amorphous Al₂O₃ with 7.2 OH groups/nm², C atom (bonded to 3 H and Al; one of 2 alike) of intact adsorbed AlMe2(OiPr), coverage 0.90 × 10¹⁴ cm⁻² by r²SCAN ΔSCF on r²SCAN+rVV10 geometries (remark: not checked against measurements; one small patch, and a learned potential made the glass; the surface is metastable, as it has a lower form; a bond of the surface opens) → ΔEB(C 1s) relative to gaseous Me2AlOiPr (reference C bound to 3 H and Al) -1.40 eV, initial-state part of the C 1s shift (relative to C bonded to 3 H and Al in gaseous AlMe2(OiPr)) -0.51 eV, final-state (screening) part of the C 1s shift (relative to C bonded to 3 H and Al in gaseous AlMe2(OiPr)) -0.89 eV
Ru(0001), with a full layer of H in fcc hollows, C atom (in C8H25MoN4; bonded to 3 H and N; one of 8 alike) of reacted Mo(NMe2)4 (turned into C8H25MoN4 (with H from the slab, on Ru)), coverage 0.99 per nm² by RPBE ΔSCF on r²SCAN+rVV10 geometries (remark: not checked against measurements; other products may be lower) → core-level C 1s binding-energy shift (relative to C bonded to 3 H and N in gaseous Mo(NMe2)4, after adding the adsorbate-free surface's work function) -0.08 eV
low-cristobalite SiO₂ (101) facet terminated by single silanols at 4.9/nm², C atom (in C12H31MoN4; bonded to N and 3 C; C-N 1.48 Å, C-C 1.52 to 1.53 Å) of the adsorbed product of the step O-H* + Mo(NtBu)2(NMe2)2 → O-Mo(NtBu)(NHtBu)(NMe2)2*, coverage 0.61 × 10¹⁴ cm⁻² by PBEsol ΔSCF on r²SCAN+rVV10 geometries (remark: not checked against measurements; the product may have lower forms) → core-level C 1s binding-energy shift (relative to C bonded to N and 3 C in gaseous Mo(NtBu)2(NMe2)2) 0.05 eV
Si(100)-(2×1) with two H atoms per dimer, one at each end, C atom (in C5H5Ru; bonded to H, 2 C and Ru; one of 5 alike) of the adsorbed product of the step Si-H* + RuCp2 → Si-Ru(C5H5)* + CpH, coverage 0.85 × 10¹⁴ cm⁻² by HSE06 ΔSCF on r²SCAN+rVV10 geometries (remark: not checked against measurements; the product may have lower forms; less sure, as electrons probably drifted into a level that the hole pulls down) → core-level C 1s binding-energy shift (relative to C bonded to H, 2 C and Ru in gaseous RuCp2) -0.31 eV
clean Cu(111) surface, C atom (bonded to 3 H and O; one of 3 alike) of intact adsorbed Si(nPr)(OMe)3, coverage 0.67 × 10¹⁴ cm⁻² by PBEsol ΔSCF on r²SCAN+rVV10 geometries (remark: not checked against measurements) → core-level C 1s binding-energy shift (relative to C bonded to 3 H and O in gaseous Si(nPr)(OMe)3, after adding the adsorbate-free surface's work function) -0.74 eV
clean (1̄11) face of HfO₂ in the monoclinic phase, C atom (bonded to 3 H and Si; one of 3 alike) of intact adsorbed SiMe3Cl, coverage 0.76 × 10¹⁴ cm⁻² by r²SCAN ΔSCF on r²SCAN+rVV10 geometries (remark: not checked against measurements; at best metastable, as a reacted form is lower) → C 1s binding energy shift relative to C bonded to 3 H and one Si in gas-phase SiMe3Cl 0.08 eV, initial-state part of the C 1s shift (relative to C bonded to 3 H and Si in gaseous SiMe3Cl) 0.92 eV, final-state (screening) part of the C 1s shift (relative to C bonded to 3 H and Si in gaseous SiMe3Cl) -0.84 eV
bare CoSi2(111), ending in a Si-Co-Si trilayer, C atom (bonded to O and 2 C) of intact adsorbed acetylacetone (enol), coverage 0.91 per nm² by PBEsol ΔSCF on r²SCAN+rVV10 geometries (remark: not checked against measurements) → core-level C 1s binding-energy shift (relative to C bonded to O and 2 C in gaseous Hacac, 1.31, 1.38 and 1.49 Å from its heavy neighbours, after adding the adsorbate-free surface's work function) -1.86 eV
pristine TiN(100), C atom (bonded to 3 H and C; one of 2 alike) of intact adsorbed acetone, coverage 0.86 × 10¹⁴ cm⁻² by PBEsol ΔSCF on r²SCAN+rVV10 geometries (remark: not checked against measurements; the hole is probably overscreened in this small cell) → core-level C 1s binding-energy shift (relative to C bonded to 3 H and C in gaseous acetone, after adding the adsorbate-free surface's work function) -3.41 eV
adsorbate-free cubic-phase TaN(100) with structural distortion, C atom (bonded to H and 2 C, and to Ta of the surface; C-C 1.37 to 1.49 Å, C-surface Ta 2.78 Å; one of 2 alike) of intact adsorbed pyridine, coverage 0.65 × 10¹⁴ cm⁻² by RPBE ΔSCF on r²SCAN+rVV10 geometries (remark: not checked against measurements; the thin slab distorts; the surface is metastable, as it has a lower form; the slab is probably too thin, so it may be 0.4 eV off) → core-level C 1s binding-energy shift (relative to C bonded to H and 2 C in gaseous pyridine, 1.39 and 1.39 Å from its heavy neighbours, after adding the adsorbate-free surface's work function) -2.91 eV
β-Si3N4(0001) with 6.0 NH2 and 6.0 NH per nm², C atom (bonded to 3 F and C; C-F 1.32 to 1.36 Å, C-C 1.55 Å) of intact adsorbed hexafluoroacetylacetone (enol), coverage 0.67 per nm² by PBEsol ΔSCF on r²SCAN+rVV10 geometries (remark: not checked against measurements; at best metastable, as a reacted form is lower; less sure, as electrons probably drifted into a level that the hole pulls down) → C 1s BE shift relative to the C site in gaseous H(hfac) with bonds to 3 F and C and heavy-atom neighbors at 1.34, 1.34, 1.34 and 1.52 Å -3.20 eV
0.5 ML O(3-fold hollow)/Mo(110)-(2×1), C atom (in C6H15O3Si; bonded to 2 H, O and C; one of 3 alike) of reacted Si(OEt)4 (split into C6H15O3Si (on Mo and O) and C2H5O (on Mo)), coverage 0.89 × 10¹⁴ cm⁻² by r²SCAN ΔSCF on r²SCAN+rVV10 geometries (remark: not checked against measurements; other products may be lower; the hole is probably overscreened in this small cell) → core-level C 1s binding-energy shift (relative to C bonded to 2 H, O and C in gaseous Si(OEt)4, after adding the adsorbate-free surface's work function) -0.17 eV, final-state (screening) part of the C 1s shift (relative to C bonded to 2 H, O and C in gaseous Si(OEt)4, after adding the adsorbate-free surface's work function) -1.57 eV
pristine NiAl(110), C atom (bonded to 2 H and C, and to Ni of the surface; one of 2 alike) of intact adsorbed C2H4, coverage 1.08 × 10¹⁴ cm⁻² by RPBE ΔSCF on r²SCAN+rVV10 geometries (remark: not checked against measurements) → work-function-corrected C 1s BE shift (adsorbate-free surface Φ added) relative to C bonded to 2 H and C in gas-phase C₂H₄ -2.21 eV
clean W(110) surface, C atom (in C8H8O2Ru; bonded to O and Ru, and to 3 W of the surface; one of 2 alike) of reacted tricarbonyl(1,3-cyclohexadiene)ruthenium (split into C8H8O2Ru (on W) and CO (on W)), coverage 0.88 × 10¹⁴ cm⁻² by PBEsol ΔSCF on r²SCAN+rVV10 geometries (remark: not checked against measurements; other products may be lower) → core-level C 1s binding-energy shift (relative to C bonded to O and Ru in gaseous Ru(chd)(CO)3, after adding the adsorbate-free surface's work function) -3.30 eV
0.25 ML O(fcc)/Ir(111)-(2×2), C atom (in C4H10Al; bonded to 2 H, C and Al, and to Ir of the surface) of reacted AlEt3 (split into C4H10Al (on Ir and O) and C2H5 (on O)), coverage 0.98 × 10¹⁴ cm⁻² by RPBE ΔSCF on r²SCAN+rVV10 geometries (remark: not checked against measurements; other products may be lower) → core-level C 1s binding-energy shift (relative to C bonded to 2 H, C and Al in gaseous AlEt3, after adding the adsorbate-free surface's work function) -0.03 eV
clean Co(0001) surface, C atom (in CH3; bonded to 3 H, and to 3 Co of the surface) of reacted AlMe2Cl (split into CH3Al (on Co), CH3 (on Co) and Cl (on Co)), coverage 1.19 × 10¹⁴ cm⁻² by PBEsol ΔSCF on r²SCAN+rVV10 geometries (remark: not checked against measurements; other products may be lower) → C 1s core-level shift (CLS) referenced to C coordinated by 3 H and Al in the free AlMe2Cl molecule, aligned to the vacuum level by adding the adsorbate-free surface's work function -0.96 eV
bare (001) surface of C54-TiSi₂, C atom (bonded to O and Co, and to Si and Ti of the surface) of intact adsorbed CoCp(CO)2, coverage 0.64 × 10¹⁴ cm⁻² by r²SCAN ΔSCF on r²SCAN+rVV10 geometries (remark: not checked against measurements; the thin slab distorts; the surface is metastable, as it has a lower form; at best metastable, as a reacted form is lower; a bond of the surface opens) → C 1s CLS (ref. C bonded to O and Co in gaseous Co(C5H5)(CO)2, work function of the adsorbate-free surface added) -3.93 eV, initial-state part of the C 1s shift (relative to C bonded to O and Co in gaseous CoCp(CO)2, after adding the adsorbate-free surface's work function) -0.35 eV, final-state (screening) part of the C 1s shift (relative to C bonded to O and Co in gaseous CoCp(CO)2, after adding the adsorbate-free surface's work function) -3.58 eV
p(2×2) asymmetric-dimer reconstruction of clean Ge(100), C atom (in C2H5Zn; bonded to 3 H and C) of reacted ZnEt2 (split into C2H5Zn (on Ge) and C2H5 (on Ge)), coverage 0.78 × 10¹⁴ cm⁻² by HSE06 ΔSCF on r²SCAN+rVV10 geometries (remark: not checked against measurements; other products may be lower) → core-level C 1s binding-energy shift (relative to C bonded to 3 H and C in gaseous ZnEt2) -1.30 eV
nitrided SiO₂ on the 4H-SiC{0001} faces, C atom (bonded to 1 H at 1.09 Å and 3 Si at 2.00 to 2.02 Å; 3.0 Å from the defect's centre; 0.5 Å into the amorphous SiO2 from the interface at the Si face (0001) of 4H-SiC) at an O vacancy (charge 0; 2.0 Å into the amorphous SiO2 from the interface at the Si face (0001) of 4H-SiC) in a stack by r²SCAN ΔSCF on HSE06 geometries (remark: atoms' shifts narrowly missed their lab check; one small model of the interface; includes this model's interface dipole) → shift in the carbon 1s core-electron binding energy from its mean inside the pristine 4H-SiC 0.61 eV
hydroxylated hexagonal La2O3(0001), with 10.0 OH per nm², C atom (in C6H18HfN3; bonded to 3 H and N; one of 6 alike) of the adsorbed product of the step O-H* + Hf(NMe2)4 → O-Hf(NMe2)3* + HNMe2, coverage 0.83 per nm² by r²SCAN ΔSCF on r²SCAN+rVV10 geometries (remark: not checked against measurements; one of several forms of this termination; the surface is metastable, as it has a lower form; the product may have lower forms; a little less sure, as it converged slowly) → shift of the carbon 1s binding energy from that of carbon bonded to 3 H and one N in tetrakis(dimethylamino)hafnium vapour -2.05 eV, screening contribution ΔE_scr to the C 1s XPS shift from C with 3 H and one N as nearest neighbours in Hf(NMe2)4 vapour -0.98 eV
amorphous InGaZnO4 with 6.9 OH per nm², C atom (bonded to 2 O and C) of intact adsorbed acetic acid, coverage 0.86 per nm² by HSE06 ΔSCF on r²SCAN+rVV10 geometries (remark: not checked against measurements; one small patch, and a learned potential made the glass; the surface is metastable, as it has a lower form; less sure, as electrons probably drifted into a level that the hole pulls down) → BE(C 1s) − BE(C 1s, C bonded to 2 O and C in AcOH gas) -0.95 eV